DFT results

RuCo2Ga (space group Fm-3m) was studied in PBEsol, where its ΔEf equals 0.0 eV per atom. Within PET-MAD-S 1.6 (machine-learned potential), AgLaY (space group Cmcm, No. 63) is found to have a ΔEf of -0.2 eV per atom. Within vdW-DF3-opt2, Ir6SiGe (space group I-42m) is found to have a ΔEf of -0.2 eV per atom. LaNiAl2 (space group Cmcm) was studied in LDA, where its ΔEf equals -0.6 eV per atom. SrO2 (space group Immm, No. 71) was studied in BEEF-vdW, where its ΔEf equals -2.0 eV per atom. In experiments on SrO2 (tetragonal, I4/mmm), the formation enthalpy is -2.189 eV/atom (298 K). CsCO3 (space group R-3c, No. 167) was studied in MS2, where its ΔEf equals -1.4 eV per atom. Within BEEF-vdW, Ta2NbAu6 (space group R-3m) is found to have a ΔEf of 0.0 eV per atom. Within vdW-DF3-opt1, Zr2GaC (space group R-3m) is found to have a ΔEf of -0.8 eV per atom. WRu2Cu (space group Fm-3m) was studied in revTPSS, where its ΔEf equals 0.1 eV per atom. Within r²SCAN+rVV10, SrCa2SiCl2 (space group Immm, No. 71) is found to have a ΔEf of -1.6 eV per atom. Within r²SCAN+D3(BJ), K4SeSO6 (space group P3m1, No. 156) is found to have a ΔEf of -1.8 eV per atom. Cd2Ag3 (space group Immm) was studied in TM, where its ΔEf equals -0.1 eV per atom.